Heusler SnNi₂Li by LAK (remark: not checked against measurements; the lattice has imaginary phonons at 295 K in one or more functionals) => ballistic conductance per area (across the (001) plane) 0.988 ×10¹⁵ S/m², ballistic conductance per area (across the (110) plane) 1.01 ×10¹⁵ S/m², ballistic conductance per area (across the (111) plane) 1.05 ×10¹⁵ S/m², ballistic conductance per area (mean over all planes) 1.02 ×10¹⁵ S/m²
In₄Rh₂Hf₅ (Pbam, orthorhombic), structure optimized with r2SCAN, axes chosen so that b > a > c by HSE06 hybrid DFT => ballistic conductance per area (across the (001) plane) 0.358 ×10¹⁵ S/m², ballistic conductance per area (across the (100) plane) 0.114 ×10¹⁵ S/m², ballistic conductance per area (across the (010) plane) 0.0684 ×10¹⁵ S/m², ballistic conductance per area (across the (110) plane) 0.108 ×10¹⁵ S/m², ballistic conductance per area (across the (101) plane) 0.332 ×10¹⁵ S/m², ballistic conductance per area (across the (011) plane) 0.352 ×10¹⁵ S/m²